Calculated properties

Al(acac)I2 adsorbed on Al-terminated θ-CuAl2(001), acac: acetylacetonate / rev-vdW-DF2 (remark: an adsorbate has partly split) / shortest adsorbate-surface Al-Al bond length: 2.72 Å / minimum adsorbate–surface C–Al distance: 2.17 Å / minimum adsorbate–surface O–Al distance: 1.87 Å / minimum adsorbate–surface I–Al distance: 2.64 Å / max. C-C bond length (adsorbate): 1.52 Å / longest aluminum-oxygen bond length in the adsorbate: 1.90 Å